Computed values

r2SCANh predicts that KGaBr6 (P1) has a calculated band gap Eg of 3.18 eV.